crystal & symmetry & case & method & calculated minimum direct band gap [eV] \\
\hline
In$_{3}$ScO$_{6}$ & R$\bar{3}$, #148 & strained +5.4% in shear between [11$\bar{2}$0] and [0001] & HSE06 & 3.575 \\